First-principles data

- FeMn2Ge5 [P-4n2, No. 118], isolated Sn impurity: r2SCAN Ge-site substitutional solution enthalpy of Sn 0.39 eV, ΔH_sol(Sn on Ge site) at saturation 0.39 eV, ΔV per Sn-for-Ge substitution 8.0 Å^3
- alpha-MoGe2, isolated Sn impurity: r2SCAN Ge-site substitutional solution enthalpy of Sn 0.47 eV, ΔH_sol(Sn on Ge site) at saturation 0.47 eV, ΔV per Sn-for-Ge substitution 6.6 Å^3